compound & case & theory & remark & cobalt 2p3/2 core-electron binding energy shift (ΔCEBE) from the same level in the substrate [eV] \\
\hline
bare Co(0001) surface & surface Co atom (bonded to 9 Co, and to 2 C of the adsorbate; 0.1 Å above the adsorbate-free surface's top heavy atom; one of 2 alike) beside intact adsorbed PhSH, 1.19 nm⁻² coverage & RPBE ΔSCF on r²SCAN+rVV10 geometries & its lab check passed, but had no case like this; at best metastable, as a reacted form is lower; about the mean of a spin-split line & -0.11 \\